First-principles data

Compound & System & Method & Remark & ZPE correction to the sublimation energy [kJ mol⁻¹] \\
\hline
direct conversion of solid Mo2Cl10 into Mo2Cl10 vapor & molecular solid, P21/c, 4 f.u. per primitive cell & rev-vdW-DF2 & this method missed its lab check on differences between like compounds; the crystal's electronic state is unsure & -1.3 \\
solid Cr(C10H9)2 (C10H9 has SMILES Cc1cc2cccc[c-]2c1) & molecular solid, P21/c, 2 f.u. per primitive cell & rev-vdW-DF2 & this method missed its lab check on differences between like compounds & -3.4 \\